[r2SCAN+rVV10] dehydrated a-SiO2 surface carrying free OH groups (1.4 per nm²) alongside strained, exposed Si atoms, C atom (bonded to H, N and C, and to Si of the surface) of intact adsorbed pyrrole, coverage 0.69 per nm² (remark: one small patch, and a learned potential made the glass; the surface is metastable, as it has a lower form): d(C–H) = 1.09 Å, d(C–N) = 1.43 Å, carbon–carbon bond length = 1.44 Å, adsorbate–surface C–Si bond length = 2.05 Å, vertical position with respect to the top non-H surface atom prior to adsorption = 0.4 Å
[RPBE//r2SCAN+rVV10] bare (0001) surface of α-Al2O3, etch step *Al + *OH + HF(g) → *Al-F + H2O(g) (HF turning OH into H2O; once the site has reacted with 1 HF), 1.37 nm² cell (remark: not checked against measurements; a surface atom is also pulled from its site): net reaction energy including product desorption, relative to the separated reactants = 0.67 eV, energy of the adsorbed product state with respect to the separated reactants = 0.05 eV
[rev-vdW-DF2] dissociation of adsorbed CO2 into adsorbed CO and O on O-precovered Mo(110) (10.7 O atoms per nm²), 1.12 nm² cell (remark: this method missed its lab check on clean surfaces' barriers; the layer has a lower arrangement that the search missed; any barrier to entering the layer is left out): transition-state energy relative to the gas-phase reactant = -0.21 eV
[HSE06 on r2SCAN geometries] amorphous InGaZnO4 (cooled at 270 K/ps), Ga atom (with a share of the trapped electrons; neighbours O at 1.86, 1.87 and 1.90 Å; nearest metal Ga at 2.37 Å; 4.18 Å from the defect) at interstitial H (charge -1; as a hydroxyl; nearest metals Ga at 2.3 Å, Ga at 2.6 Å, In at 2.9 Å, Ga at 2.9 Å and Zn at 3.0 Å) (remark: such values missed their lab check; a learned potential made the glass; metals trap two of the electrons, and in HSE06 such forms are almost never as stable as charge +1; includes a lasting rearrangement of the glass; the sign means little, as η is near 1): NQCC C_Q for Ga-71 = -16.6 MHz, electric field gradient asymmetry parameter = 0.92